Simulation summary

r²SCAN with HSE06 band edges gives a V_{Te} center in RuAsTe (P2₁/c, #14) (remark: further charges may be stable) a number of singly occupied orbitals in the +1 charge state of 1 and a number of singly occupied orbitals in the 0 charge state of 0.00.

DFT (r2SCAN) gives a neutral V_{O} center in Ba₂HfO₄ (I4/mmm, #139) (Wyckoff position 4e at (0, 0, 0.16), O-rich limit) a defect formation energy of 6.7 eV.

r²SCAN with HSE06 band edges predicts that a Mg_{Tm} center in perovskite LaTmO₃ (remark: 4f levels left out) has a (+1/0) defect level above the top of the valence band of 0.72 eV, a (+1/0) defect level below the bottom of the conduction band of 5.73 eV, a (0/-1) defect level above the top of the valence band of 0.85 eV and a (0/-1) defect level below the bottom of the conduction band of 5.60 eV.

DFT (r2SCAN) predicts that FeCo₃Al₂ (100) (P4/mmm, #123) (FeAl₂ termination above 3 Co and, on the other side, 3 Co termination above FeAl₂) has an average surface energy of the two slab faces of 2.81 J m-2 and an average of the principal surface stresses (mean of both faces, tension positive) of 2.3 N/m.

r²SCAN+rVV10 with HSE06 band edges predicts that a Seᵢ center in ordered Hg₀.₂₅Cd₀.₇₅Se (P4̄3m, #215) has a zero-phonon line for electron capture in charge state +1 of 0.76 eV, a structural relaxation energy after a defect of charge +1 captures an electron of 0.26 eV, a mean energy of the phonons coupled to electron capture by a center of charge +1 of 20 meV, a lower bound on the HR factor for electron capture at charge +1 of 13.2, a classical energy barrier to non-radiative electron capture by the defect in charge state +1 of 0.23 eV and a peak photon energy emitted if electron capture by the +1 charge state is radiative of 0.49 eV.

DFT (r2SCAN) gives CaPtF₆ (011̄2) (R3̄, #148) (F termination above 2 F) an E_surf of 0.4 J m-2.

DFT (r2SCAN) predicts that a neutral Si vacancy in Be2GeSiAs4 (I-4) (Si-rich) (remark: ends as As on Si's site beside a vacancy of As) has a defect formation energy of 2.5 eV.

DFT (r2SCAN) gives a random alloy of Sc0.75Zr0.25Ni2Sn (Fm-3m) an enthalpy of mixing of 1.3 meV/atom, an interaction parameter Ω of 0.028 eV per shared site, a density of 8.05 g/cc and a unit-cell volume increase over the Vegard value of 0.2 %.

DFT (r2SCAN) gives the (010) surface of Nb3MoO8 (Cm) (ending in Nb3MoO8 over Nb3MoO8) a work function of 3.7 eV.

r²SCAN with HSE06 band edges predicts that Sn on Bi's site in BiZn2VO6 (P-1) (remark: further charges may be stable) has a (+1/-1) defect level above the top of the valence band of 2.32 eV and a (+1/-1) defect level below the bottom of the conduction band of 1.73 eV.

DFT (r2SCAN) predicts that SrIrGe₃ (101) (I4mm, #107) (Sr termination above Ge and Ir and, on the other side, Ge termination above Ge and Ir) has an average surface energy of the two slab faces of 1.03 J m-2 and an average of the principal surface stresses (mean of both faces, tension positive) of 1.3 N/m.

DFT (r2SCAN) predicts that TiCuSn (0001) (P6₃mc, #186) (half a plane of Ti termination above Cu) has a work function of 3.2 eV.

r²SCAN+U gives a neutral V_{O} center in NiRh₂O₄ (I4₁md, #109) (O-rich growth, Wyckoff site 8b at x = 0, y = 0.27, z = 0.86) (remark: Another defect let the crystal relax to a form that is 4 meV per atom lower, so the crystal is unstable at 0 K, and these numbers are for the undistorted form) a total moment difference (final − initial) of 0.0 μ_B.

DFT (r2SCAN) gives the (110) surface of Sc2AuGa2 (P4/mbm) (ending in Ga over Sc and, on the other side, ending in Sc2Ga2 over Ga) an average surface energy of the two slab faces of 1.60 J m-2 and an average of the principal surface stresses (mean of both faces, tension positive) of 1.0 N/m.

hybrid DFT (HSE06) gives a Li_{Zn} center in ZnBeTe₂ (Pmn2₁, #31) a (0/-1) defect level above the top of the valence band of 0.06 eV and a (0/-1) defect level below the bottom of the conduction band of 2.56 eV.

DFT (r2SCAN) predicts that V₂FePt₃ (001) (Cmmm, #65) (3 Pt termination above V₂Fe) has a work function of 4.8 eV.